Computed values

Task: estimate the r²SCAN+rVV10 result for elpasolite cesium lanthanum lithium bromide.
Answer: bulk modulus B_0 21 GPa

Task: estimate the r²SCAN+rVV10 result for cristobalite-like germanium(IV) selenide (I-42d, tetragonal).
Answer: bulk modulus B_0 23 GPa

Q: What does r²SCAN+U give for orthorhombic perovskite lanthanum yttriate?
A: The bulk modulus B_0 is 144 GPa.

Q: What does r²SCAN give for Sc4Cu2O (I4/mmm, tetragonal)?
A: The bulk modulus B_0 is 97 GPa.

Task: estimate the r²SCAN result for CaCo2Si2 (I4/mmm).
Answer: bulk modulus B_0 120 GPa

Q: What does r²SCAN give for Ag3SbS4 (I-42m, tetragonal)?
A: The bulk modulus B_0 is 54 GPa.

Q: What does r²SCAN give for Na2HfSi2O7 (P-1)?
A: The bulk modulus B_0 is 61 GPa.

Q: What does r²SCAN+rVV10 give for CsRbSe3 (Cmc21, orthorhombic)?
A: The bulk modulus B_0 is 17 GPa.